DFT results

[r2SCAN meta-GGA] B4 Fe1 Mn1 (space group #65): shear modulus = 133 GPa, Young's modulus = 329 GPa
[r2SCAN meta-GGA] Co2 Hf2 Pd13 Ti3 (space group #123): bulk modulus = 192 GPa
[r2SCAN meta-GGA] Mn4Fe5 (space group P21/m): volume = 12.7 Å³/atom
[r2SCAN meta-GGA] K2 Sn1 Zn1 (space group #63): formation energy = -0.25 eV/atom